Task: estimate the rev-vdW-DF2 result for CH3CH(CH3)CH3 adsorbed on the nitrogen-terminated (10-11) face of epsilon-phase TaN (remark: this method missed its lab check on binding energies).
Answer: harmonic free energy of adsorption at 10 Pa (200 °C) 0.48 eV, harmonic free energy of adsorption at 10 Pa (300 °C) 0.72 eV and harmonic free energy of adsorption at 10 Pa (400 °C) 0.95 eV

Task: estimate the r2SCAN with a full core hole result for an O atom (of a hydroxyl; neighbours Ga at 1.89 Å (which has 4 O), Zn at 2.02 Å (4 O); H at 0.973 Å; 0.97 Å from the defect) at interstitial H (charge +1; as a hydroxyl; nearest metals Ga at 2.4 Å, Zn at 2.5 Å, Ga at 2.7 Å, Ga at 3.4 Å and Zn at 3.5 Å) in amorphous InGaZnO4 of low density (5.24 g/cm³) (remark: such values missed their lab check; a learned potential made the glass).
Answer: shift of the onset of the O K-edge absorption (relative to the same atom without the defect) 1.29 eV and shift of the centroid of the O K-edge absorption (relative to the same atom without the defect) 0.46 eV

Task: estimate the HSE06 result for S on O's site in monoclinic HfO2 (space group P21/c) (charge +1, spin 1/2, on the O site with 3 Hf at a mean 2.08 Å, about C1 symmetry, nucleus: Hf with 6 O at 2.05 to 2.25 Å and 1 S at 2.43 Å, 2.43 Å from the atom with the most spin) (remark: this charge is never the stable one; the isotropic part lacks core polarization).
Answer: principal ¹⁷⁷Hf hyperfine value (smallest in size) 4.36 MHz, principal ¹⁷⁷Hf hyperfine value (middle in size) 5.08 MHz and principal ¹⁷⁷Hf hyperfine value (largest in size) 14.0 MHz

Q: What does LAK on r2SCAN geometries give for a Zn atom (bonded to 4 O at 1.91 to 2.05 Å) in amorphous In-Zn oxide (In:Zn = 2:1) (defect-free, quenched sample 1) (remark: such values missed their lab check; a learned potential made the glass)?
A: The quadrupole coupling C_Q of ⁶⁷Zn is 19.7 MHz.

Task: estimate the r2SCAN+rVV10 result for nitrogen atom adsorbed on the clean (10-10) facet of GaN (adsorbate density 1.01 nm^-2) (remark: at best metastable, as a reacted form is lower in r2SCAN+rVV10; a bond of the surface opens).
Answer: net Bader charge on the adsorbate -0.89 e, vacuum level shift on adsorption 0.25 eV and magnitude of the adsorbate's Hirshfeld spin moment 0.29 μB

Q: What does PBEsol give for randomly placed Zr atoms on Al sites in Al3Zr (space group Pm-3m) (5.8 per 100 lattice sites, or 8% of the Al sites)?
A: The typical distance from Zr to the nearest Zr is 3.01 Å, the typical distance from Zr to the nearest Al is 2.85 Å and the typical distance from Al to the nearest Al is 2.88 Å.

Task: estimate the LDA on r2SCAN geometries result for glide by [10-1] on the (010) slip plane of TiSi2 (space group No. 63) (interlayer distance across the slip plane: 1.58 Å, short axis a, intermediate axis c, long axis b) (remark: not checked against measurements).
Answer: unstable stacking fault energy (relaxed only along the normal) 1898 mJ/m²

Q: What does ωB97M-V/SMD//B3LYP-D4 give for Ge-O bond breaking by NH3(aq) in GeO2 modeled as a Ge(OH)3-OGe(OH)3 cluster (3 added explicit waters, c(etchant) = 1 mol/L, along the associative path) (remark: this method missed its lab check)?
A: The Gibbs energy of the reactant complex relative to the separated reactants (25 °C) is 12.9 kJ/mol, the Gibbs energy of the first transition state relative to the separated reactants (Ge-N forms, 25 °C) is 26.5 kJ/mol, the Gibbs energy of the first intermediate relative to the separated reactants (adduct, 25 °C) is 0.8 kJ/mol, the Gibbs energy of the second transition state relative to the separated reactants (Ge-O forms, 25 °C) is 29.1 kJ/mol, the Gibbs energy of the second intermediate relative to the separated reactants (adduct, 25 °C) is 21.2 kJ/mol and the Gibbs energy of the third transition state relative to the separated reactants (2 H transfers, 25 °C) is 56.3 kJ/mol.

Q: What does RPBE give for a V_Si center in Ta2Si (space group No. 140) (remark: the same calculation in r2SCAN missed its lab check on diffusion in compounds)?
A: The effective formation energy (stoichiometric crystal at 300 °C) is 2.42 eV.

Task: estimate the r2SCAN result for an O atom (neighbours In at 2.09 Å (which has 5 O), In at 2.09 Å (5 O), In at 2.15 Å (6 O); 2.42 Å from the defect) at an O vacancy (charge +2; the missing O was bonded to 3 In and 1 Ga; nearest metals Ga at 2.0 Å, In at 2.3 Å, In at 2.5 Å, In at 2.7 Å and In at 3.3 Å) in amorphous indium-gallium oxide (1:1 In:Ga) (remark: such values missed their lab check; a learned potential made the glass).
Answer: quadrupole coupling C_Q of ¹⁷O 5.48 MHz and field-gradient asymmetry η 0.41

Task: estimate the B2GP-PLYP-D3(BJ)//ωB97X-D3(BJ) result for the gas-phase dissociative electron attachment e⁻ + TeOF → TeF⁻ + O (remark: not checked against measurements).
Answer: thermochemical threshold energy at 0 K 1.78 eV

Q: What does scalar-relativistic r2SCAN give for the B–Lu pair (neutral atoms, isolated) (CM-frame energies, classical scattering off the repulsive wall of the lowest electronic state found) (remark: not checked against measurements)?
A: The momentum-transfer cross section (at 100 eV) is 2.46 Å², the momentum-transfer cross section (at 300 eV) is 1.44 Å², the momentum-transfer cross section (at 1000 eV) is 0.691 Å² and the momentum-transfer cross section (at 3000 eV) is 0.315 Å².